DFT results

With r²SCAN, we obtain for Fe5W (P4/mmm) (remark: metallic, and in good metals electrons carry most of the heat) a Pugh ratio (K/G) of 2.79, a longitudinal sound velocity of 5.23 km/s, a transverse sound velocity of 2.58 km/s, an average sound velocity of 2.89 km/s, a Debye temperature θD of 374 K and a minimum lattice contribution to the thermal conductivity of 1.1 W/m-K.
Calculations on Cu3Ba2LiSb4 (P-4m2) with r²SCAN yield an ε2 at 3 eV excluding the intraband (Drude) term of 14 and an ε2 at 5 eV excluding the intraband (Drude) term of 7.0.
Calculations on Pd2Rh4Hf2B (I4/mmm) with r²SCAN yield a color coordinate L* of 78, a colour parameter a* of 3, a yellowness (b*) of -1 and a C* of 3.
Calculations on molybdenum(III) bromide (P6_3/mcm) with r²SCAN+U+rVV10 yield a mean-field critical temperature of 602 K, a Curie–Weiss temperature of -640 K, a magnon bandwidth W of 100 meV, a maximum magnon velocity of 49 km/s and a minimum spin-wave velocity of 6.0 km/s.